Calculated properties

r2SCAN gives a (1 0 0)-oriented surface of Au1 Sc1 (space group Pm-3m, cubic) (terminated by Sc over Au and, on the other side, terminated by Au over Sc) an averaged surface energy E_surf of 1.59 J/m^2 and a mean direction-averaged surface stress (tensile positive) of 0.8 N/m.
r2SCAN+rVV10 predicts that a (1 1 0)-oriented surface of As4 In2 Sn1 Zn1 (space group I-42m, tetragonal) (terminated by ZnSnAs2 over As and, on the other side, terminated by As over 2 In) has an averaged surface energy E_surf of 0.74 J/m^2 and a mean direction-averaged surface stress (tensile positive) of 0.6 N/m.
r2SCAN predicts that the (100) surface of Mn3Co20B6 (space group Fm-3m) (ending in B over 2 Mn and, on the other side, ending in 4 Co over 4 Co and MnCo4B4) has an averaged surface energy E_surf of 2.62 J/m^2 and a mean direction-averaged surface stress (tensile positive) of 1.2 N/m.
r2SCAN+rVV10 predicts that a (0001)-oriented surface of Hg1 Se1 Sn1 (space group P3m1, trigonal) (terminated by Hg over Sn and, on the other side, terminated by Se over Sn) has an averaged surface energy E_surf of 0.48 J/m^2 and a mean direction-averaged surface stress (tensile positive) of 1.4 N/m.
r2SCAN predicts that a (1 0 0)-oriented surface of C1 Fe1 Sc2 Zn1 (space group P4/mmm, tetragonal) (terminated by ScFeC over ScZn and, on the other side, terminated by ScZn over ScFeC) has an averaged surface energy E_surf of 1.52 J/m^2 and a mean direction-averaged surface stress (tensile positive) of 1.3 N/m.
r2SCAN+U gives a (10-11)-oriented surface of Co1 O6 Ru1 Sr1 (space group P312, trigonal) (terminated by 2 O over Ru and, on the other side, terminated by 2 O over Co) an averaged surface energy E_surf of 0.67 J/m^2 and a mean direction-averaged surface stress (tensile positive) of 0.8 N/m.
r2SCAN gives the (100) surface of BaGd2O4 (space group Fd-3m) (ending in half a plane of Ba over 2 O) an averaged surface energy E_surf of 0.94 J/m^2, an occupied surface-state energy relative to the VBM of 0.22 eV, an unoccupied surface-state depth (E_c − E_ss) of 0.45 eV and a mean direction-averaged surface stress (tensile positive) of 0.3 N/m.
r2SCAN+U predicts that a (1 1 0)-oriented surface of Cs1 F4 Mn1 (space group P4/n, tetragonal) (terminated by F over F and CsMn and, on the other side, terminated by F over CsMnF2) has an averaged surface energy E_surf of 0.30 J/m^2 and a mean direction-averaged surface stress (tensile positive) of 0.3 N/m.
r2SCAN gives a (1 1 1)-oriented surface of Cs3 O10 P1 U2 (space group C2/c, monoclinic) (terminated by Cs0.5O (out of CsO) over Cs and, on the other side, terminated by O over 0.5 Cs (out of CsO) and O) an averaged surface energy E_surf of 0.55 J/m^2, an occupied surface-state energy relative to the VBM of 0.88 eV, an unoccupied surface-state depth (E_c − E_ss) of 0.54 eV and a mean direction-averaged surface stress (tensile positive) of 0.4 N/m.
r2SCAN gives a (11-21)-oriented surface of Gd1 Ni1 Zn1 (space group P-62m, hexagonal) (terminated by NiZn over Gd and, on the other side, terminated by 2 Ni over 2 Gd) an averaged surface energy E_surf of 1.21 J/m^2 and a mean direction-averaged surface stress (tensile positive) of 0.9 N/m.
r2SCAN predicts that a (1 0 0)-oriented surface of Ir4 Sn4 Sr3 (space group I-43m, cubic) (terminated by 2 Ir over 2 Sn and, on the other side, terminated by 3 Sr over 2 Ir) has an averaged surface energy E_surf of 1.28 J/m^2 and a mean direction-averaged surface stress (tensile positive) of 0.1 N/m.
r2SCAN predicts that a (1 1 0)-oriented surface of Cu2 S3 Se1 Si1 Zn1 (space group Cm, monoclinic) (terminated by a half-occupied layer of Zn over Se and, on the other side, terminated by a half-occupied layer of Zn over S) has an averaged surface energy E_surf of 0.58 J/m^2 and a mean direction-averaged surface stress (tensile positive) of -0.1 N/m.
r2SCAN+rVV10 gives the (100) surface of La4PtTe2S (space group P2/m) (ending in La over PtTe and, on the other side, ending in La over TeS) an averaged surface energy E_surf of 1.28 J/m^2 and a mean direction-averaged surface stress (tensile positive) of 0.3 N/m.
r2SCAN predicts that the (111) surface of TmAl2 (space group Fd-3m) (ending in half a plane of Tm over Al and, on the other side, ending in half a plane of Tm over 3 Al) has an averaged surface energy E_surf of 1.54 J/m^2 and a mean direction-averaged surface stress (tensile positive) of 1.6 N/m.
r2SCAN gives a (1 1 0)-oriented surface of Ti1 W7 (space group Im-3m, cubic) (terminated by 4 W over TiW3 and, on the other side, terminated by TiW3 over 4 W) an averaged surface energy E_surf of 3.37 J/m^2 and a mean direction-averaged surface stress (tensile positive) of 4.5 N/m.
r2SCAN gives a (0001)-oriented surface of Al1 Si1 Ti6 (space group P-6m2, hexagonal) (terminated by Ti3Al over Ti3Si and, on the other side, terminated by Ti3Si over Ti3Al) an averaged surface energy E_surf of 2.12 J/m^2 and a mean direction-averaged surface stress (tensile positive) of 1.7 N/m.